DFT (r2SCAN) gives neutral V_Te in TiPd₉Te₂ in P4/mmm (simulation box of 24 atoms) an average outward displacement of the defect's nearest neighbors of -0.044 angstrom and a maximum change in position of a host atom of 0.273 angstrom.
optB88-vdW predicts that LuClBr₂ in C2/m (remark: doubtful) has a m_e* of 0.96 m₀.
hybrid DFT (HSE06) gives S_P in NiAs-type aluminum phosphide in P6₃/mmc (1-in-24 replacement) (remark: doubtful: it includes the strain energy of another functional's geometry) an energy of substitution of -1.35 eV.
DFT (r2SCAN) predicts that neutral V_Ga (next to 4 N) in InGa₂N₂As in P3m1 (simulation box of 48 atoms) (remark: doubtful) has a M_tot per cell of 1 μ_B.